Calculated properties

substrate-free ZrO<sub>2</sub> film with a thickness of 6 cation layers, cut parallel to the (001) plane of the polar Pca21 crystal, c as the polar axis, (1×2) cell, adsorbates: 2 OH⁻ (positive face) and 2 H⁺ (negative face), defects per 53 Å² cell: 1 Ca_Zr and 1 V_O, dopant site: outermost cation layer at the positive polar face | r²SCAN+rVV10 (remark: not checked against measurements; the doped film is only metastable) | mean effective co-ordination number of calcium: 5.0 | mean distance from Ca to its bonded neighbours: 2.386 Å | mean Bader charge q<sub>B</sub> of calcium: 1.64 e | distance from the O vacancy to the nearest Ca atom: 2.18 Å | change in bond vectors far from the dopant atoms (mean): 0.02 Å